## Si diffusion step along Si(0)-Si(II)-O at the Si(111)-SiO₂ boundary (structure A, entry 74, 2.41 Å Si-Si bond, 150° Si-O-Si angle)
PET-MAD (a learned potential) results
defect formation energy E_form, taking the atom in crystalline silicon as the reference: 3.09 eV
migration energy barrier: 0.612 eV